DFT results

Calculations on interstitial O at the interface between SiO2 and Si0.5Ge0.5(001) strained to the Si lattice (1.9 Å into the amorphous SiO2 from interface 1, bonded to 2 Si at charge 0) with HISS (remark: one site in one model; shallow levels aren't counted) yield a stable charge state across the Si0.5Ge0.5 band gap of 0.00 e.